Calculated properties

According to r²SCAN molecular dynamics, the recoil ejection of HF from the surface of SiO₂(101) (α-cristobalite) with 4.9 single silanols/nm², post-modified with 3.7 HF/nm² (kick along the outward normal to the group HF as a whole, which has no covalent bonds to the surface and whose F lies 0.45 Å below the highest atom, 1.63 nm² cell at 0 K, one trajectory after a recoil of 1.359 eV, the departing fragment being the kicked atoms with any ligands that hung on them, less any that have broken away) (remark: may be off, as the trajectory didn't conserve energy well) has a drag-back force on the escaping fragment at 14.8 fs of 0.11 eV/Å, a drag-back force on the escaping fragment at 28.3 fs of 0.16 eV/Å, a drag-back force on the escaping fragment at 43.3 fs of 0.42 eV/Å, a drag-back force on the escaping fragment at 59.8 fs of 0.46 eV/Å, a drag-back force on the escaping fragment at 79.3 fs of 0.51 eV/Å and a drag-back force on the escaping fragment at 101.8 fs of 0.41 eV/Å.

At the r²SCAN molecular dynamics level, the recoil ejection of HfCl from the surface of initially clean m-HfO₂(-111) carrying 0.8 added HCl per nm² (22.91 eV recoil along the outward surface normal applied to HfCl as a unit, bridging ligands included, 6 Hf-O and 2 Cl-Hf surface bonds, Hf 1.82 Å beneath the topmost atom, 1.31 nm² supercell, T = 0 K, single MD trajectory, fragment taken as the kicked atoms with any ligands carried along, less any that detached) shows a drag-back force on the escaping fragment at 112.3 fs of 1.23 eV/Å, a drag-back force on the escaping fragment at 136.3 fs of 0.56 eV/Å, a drag-back force on the escaping fragment at 161.8 fs of 2.08 eV/Å, a drag-back force on the escaping fragment at 193.3 fs of 3.48 eV/Å, a drag-back force on the escaping fragment at 232.3 fs of -0.92 eV/Å and a drag-back force on the escaping fragment at 269.8 fs of 2.25 eV/Å.